Calculated properties

| crystal | symmetry | case | method | d_NN(Hg) at the dislocation core, q = 0 [angstrom] | net atomic charge of Hg at the dislocation core from Löwdin population analysis, charge state 0 [e] | distance from the dislocation core center to the most stable site, q = 0 [angstrom] | ΔV/V (Voronoi) of its most favorable site in the clean core (q = 0) [%] |
|---|---|---|---|---|---|---|---|
| ZnO | P63mc | Hg on Zn's site at the threading mixed (a+c) dislocation, Burgers vector 1/3⟨11-23⟩, line along [0001], glide plane (1-100), lowest core structure found, one defect per 10.4 Å of line | r²SCAN | 2.17 | 1.24 | 4.8 | 7.2 |